ωB97M-V//ωB97X-D3(BJ) run on gas-phase dissociation MoMeCl⁻ → MoMe⁻ + Cl (remark: not checked against measurements) finished: dissociation energy (T = 0 K) = 4.99 eV
r2SCAN on r2SCAN+rVV10 geometries run on pristine Ir(111), C atom (in C14H17Ru; bonded to H, 2 C and Ru; one of 4 alike) of reacted Ru(EtCp)2 (split into C14H17Ru (on Ir) and H (on Ir)), coverage 0.98 per nm² (remark: other products may be lower) finished: Bader effective charge of carbon in the ground state = -0.11 e, spread of the C 1s initial-state shifts across like atoms (highest minus lowest) = 0.15 eV
r2SCAN+rVV10 run on clean (010)-oriented NiSi surface (Pnma convention, b shorter than a and c), N atom (in C3H10AlN; bonded to 3 C and Al) of reacted AlH3(NMe3) (split into C3H11AlN (on Ni and Si) and H (on Si)), coverage 0.89 per nm² (remark: the thin slab distorts; the surface is metastable, as it has a lower form; other products may be lower) finished: bond distance R(N–C) = 1.48 angstrom, bond distance R(N–Al) = 2.06 angstrom, perpendicular height above the outermost heavy atom of the adsorbate-free substrate = 3.2 angstrom
transition-state theory on HSE06-D3(BJ)//r2SCAN+rVV10 run on hydroxylated ZrO2 (monoclinic) (-111), 4.5 bridging OH/nm^2, reaction O-Zr(NEtMe)3* + H2O → O-Zr(NEtMe)2(OH)* + HNEtMe (co-reactant's ligand exchange; following O-H* + Zr(NEtMe)4 → O-Zr(NEtMe)3* + HNEtMe; the grafted Zr is bonded to two O of the surface), 1.33 nm² cell (remark: r2SCAN+rVV10 missed its lab check on barriers; the barrier may be largely the molecule's release from another site) finished: log10 of the number of barrier crossings per second per free site from the gas at 1 Torr, 200 °C = 2.3, log10 of the number of barrier crossings per second per free site from the gas at 1 Torr, 300 °C = 2.2, log10 of the number of barrier crossings per second per free site from the gas at 1 Torr, 400 °C = 2.1, log k (base 10, s⁻¹) referenced to the adsorbed state, T = 100 °C = -0.2, log k (base 10, s⁻¹) referenced to the adsorbed state, T = 200 °C = 2.6, log k (base 10, s⁻¹) referenced to the adsorbed state, T = 300 °C = 4.3
r2SCAN + Landauer transport run on B at the Σ5 (001) twist grain boundary in fcc Rh, interstitial, 1.38 solute atoms per nm² (remark: this method missed its lab check on pure metals' clean boundaries; the solute changed the boundary's structure; may not be converged) finished: change in specific resistance relative to the clean grain boundary = -0.001 fΩ m², specific resistance = 0.397 fΩ m², mean probability of electron backscattering at the interface = 48.6 %, area-normalized Landauer conductance = 1.224 ×10¹⁵ S/m²
r2SCAN+rVV10 run on Si(100)(2×1)-H, one H atop each dimer atom, etch step (*O)(*Si)(*SiH)SiH + H2O2(g) → (*O)(*SiH)SiH(OH) + *Si(OH) (H2O2 breaking the Si-Si back bond; O inserted in one of its back bonds), 1.18 nm² cell finished: length of the new Si-O bond in the product (shorter of two) = 1.63 Å, length of the new Si-O bond in the product (longer of two) = 1.66 Å
HSE06-D3//r2SCAN+rVV10 run on COS on F-terminated monoclinic HfO2(-111), 18.3 F per nm², coverage 0.76 per nm², intact (remark: not checked against measurements; the surface is metastable, as it has a lower form; a bond of the surface opens) finished: energy of adsorption, negative when adsorption is favorable = -0.45 eV
ωB97M-V/C-PCM//B3LYP-D4 run on the aqueous cleavage of the Si-O bond of SiF3-OSi(OH)3 (a cluster model of SiO2) by two HF, 3 further explicit waters, etchant at 1 mol/L, its parts already together, associative path (remark: this method missed its lab check) finished: Int3 adduct free energy vs. free reactants (25 °C) = 7.3 kJ/mol, free energy of the Si–O bond-breaking transition state TS4 relative to the isolated reactants at 25 °C = 15.8 kJ/mol, relative Gibbs energy of the post-reaction complex (25 °C, separated reactants as zero) = 3.4 kJ/mol
HSE06 on r2SCAN geometries run on amorphous In-Zn mixed oxide with a molar In-to-Zn ratio of 1:1, In atom (bonded to 6 O; 3.89 Å from the defect) at interstitial H (charge -1; as H on metal; nearest metals In at 1.7 Å, In at 1.9 Å, In at 2.7 Å, In at 2.8 Å and In at 3.4 Å) (remark: such values missed their lab check, which had only other elements; a learned potential made the glass; usually not the lowest form at this charge; the sign means little, as η is near 1) finished: ¹¹⁵In nuclear quadrupole coupling constant (C_Q) = 272 MHz
PBE0-D3(BJ)//ωB97X-D3(BJ) run on the gas-phase dissociation GaMe2(OH) → GaMe2 + OH (remark: not checked against measurements) finished: bond dissociation energy (BDE) at 0 K = 4.51 eV
r2SCAN+rVV10 run on a-AlN, one Ar atom, at one cell's bottleneck, centred 1.41 Å from the nearest atom of the undisturbed glass, closest contact Ar to Al 2.11 Å, at the transition state (remark: a learned potential made the glass; bonds of the glass change; one of the path's saddles is unconfirmed, so the barrier may be too low; a lower path may be missing) finished: ω_harm of the guest (highest mode, fixed host) = 380 cm⁻¹, 2nd highest harmonic eigenfrequency of the guest with the glass immobilised = 250 cm⁻¹
RPBE//r2SCAN+rVV10 run on α-cristobalite SiO2(101) terminated by 4.9 non-geminal single silanol groups per nm², reaction O-Ru(C5H5)(CO)2* + H2O → O-Ru(OH)(CO)2* + CpH (co-reactant's ligand exchange; following O-H* + RuCpEt(CO)2 → O-Ru(C5H5)(CO)2* + C2H6; the grafted Ru is bonded to one O of the surface), 1.63 nm² cell (remark: not checked against measurements) finished: adsorption energy before reaction, E(adsorbed) − E(separated) = -0.16 eV, energy change on going from the separated reactants to the separated products = 1.65 eV, reaction energy ΔE, separated reactants → separated products, at the most favorable site found = 1.17 eV, reaction energy excluding product desorption (separated reactants to adsorbed products) = 0.92 eV, product desorption energy = 0.73 eV
PBEsol on rescaled r2SCAN geometries run on ruthenium (Ru) (space group P63/mmc, no. 194), unsupported Ø 0.94 nm nanowire with [10-10] axial orientation, made, 24 atoms per repeat (remark: this method missed its lab check on elements' work functions) finished: Φ = 4.46 eV
TASK on r2SCAN geometries run on scandium-doped R3m InGaZnO4 with a dopant concentration of 3.1×10²¹ cm⁻³ (25% of the zinc sites), crystal with Ga and Zn in separate layers, periodic array of neutral dopants, at the undoped r2SCAN lattice, no spin-orbit coupling (remark: the same calculation in HSE06 missed its lab check) finished: calculated band gap change of the undoped host at the same electron concentration in a jellium background = -0.074 eV, increase in the optical gap ΔE_g,opt (undoped host, equal electron density in jellium) = 1.866 eV, optical effective mass of the undoped host with the same number of electrons added in a jellium background = 0.649 m_e, unscreened plasma energy ħω_p of the undoped host at the same electron density in jellium = 2.55 eV
ωB97M-V/SMD//B3LYP-D4 run on conversion of HF and Si(OH)(GeH3)2(SiH3) to SiF(OH)(GeH3)2 and SiH4 in an aqueous medium, undissociated molecules at 1 mol/L in pure water, no explicit solvent (remark: checked against only a few measurements; the continuum hydrates HF too weakly) finished: reaction Gibbs energy Δ_rG at 25 °C = -136.1 kJ/mol, electronic energy of reaction = -128.7 kJ/mol
PBEsol on r2SCAN+rVV10 geometries run on coherent rutile TiO2/GeO2 multilayer with periodic (110) stacking, 2 and 2 cation planes in turn, stress-free, space group Pmma, the ideal rutile cell's axes a ≤ b (remark: this method missed its lab check) finished: aa component of the electronic dielectric tensor = 5.71, optical dielectric constant along the b axis = 5.71, high-frequency dielectric constant along c = 6.79
r2SCAN-D4//rev-vdW-DF2 run on solid Zr(C6H10NO2)2(OtBu)2 (C6H10NO2 has SMILES CC([O-])=CC(=O)N(C)C), molecular crystal, space group C2/c, 2 formula units per primitive cell, hypothetical packing copied from the Ti analogue (remark: the same calculation in rev-vdW-DF2 missed its lab check on differences between like compounds) finished: ΔE_sub (static, no vibrations) = 142.8 kJ/mol, ΔH_sub(298 K) = 137.6 kJ/mol, van der Waals (D4) contribution to the static-lattice sublimation energy = 87.9 kJ/mol
r2SCAN+rVV10 run on wurtzite Al0.75Sc0.25N with Y on 8.33% of the cation sites, (0001) film at -3% biaxial strain, one quasi-random Al32Sc12Y4N48 cell (remark: not checked against measurements) finished: static dielectric tensor component ε_11 = ε_22 at constant strain (3 ∥ c) = 9.50, clamped static relative permittivity along the c axis = 11.73
r2SCAN+rVV10 run on amorphous SiN:H network in which H makes up 20% of the atoms (Si44N62H26 cell), one N2 molecule, at one cell's lowest site, centred 2.13 Å from the nearest atom of the undisturbed glass, closest contact N to H 2.11 Å, at rest (remark: the glass is a bond-switching model; for the intact gas, which may also react with the glass) finished: molecular Bader charge = -0.06 e, bond length r of the molecule = 1.113 angstrom, max. atomic displ. (host atoms) = 0.27 angstrom, glass strain energy = 0.14 eV
r2SCAN-D4//ωB97X-D3(BJ) run on gas-phase CO⁺ formation via e⁻ + Fe(CO)(NO)2 → Fe(NO)2 + CO⁺ + 2e⁻ (remark: not checked against measurements) finished: 0 K thermochemical threshold energy = 15.60 eV
HSE run on sinoite (disilicon dinitride oxide), H interstitial, net spin 1 μB at charge 0 and 0 μB at charge -1 (remark: one charge is never the lowest (negative U); such energies were too low in their lab check) finished: vertical emission energy for radiative electron capture at charge state 0 = 0.94 eV, vertical absorption energy for exciting an electron from the defect at charge -1 to the conduction band = 5.69 eV, vertical emission energy for radiative hole capture at charge state -1 = 0.91 eV, vertical photoionisation energy for hole release from charge state 0 = 5.66 eV
CCSD(T)//ωB97X-D3(BJ) run on the gas-phase ion-pair formation e⁻ + Zn(CF3) → Zn⁺ + CF3⁻ + e⁻ (remark: not checked against measurements) finished: 0 K thermochemical threshold energy = 8.37 eV
ωB97X-D3(BJ) run on gas-phase protolysis Ru(C2H5)Cp(CO)2 + HCl → RuCpCl(CO)2 + C2H6 finished: relative entropy ΔS of the singlet TS in step 1 of 2 at 298 K and 1 bar (separated reactants as zero) = -144.9 J/(mol K), zero-point vibrational energy (ZPVE) of the transition state relative to the separated reactants for singlet step 1 of 2 = -0.8 kJ/mol
r²SCAN run on tetragonal (P42/nmc) Hf0.5Zr0.5O2 with Mg on 3.12% of the cation sites and compensating vacancies on 1.56% of the O sites, clamped to the polar phase's (001) plane at -2% biaxial strain, in its own lowest orientation, one quasi-random Zr16Hf15MgO63 cell (remark: the same calculation in r2SCAN+rVV10 missed its lab check; the tetragonal cell has distorted in this method) finished: energy referenced to the polar Pca21 film = 32.5 meV per formula unit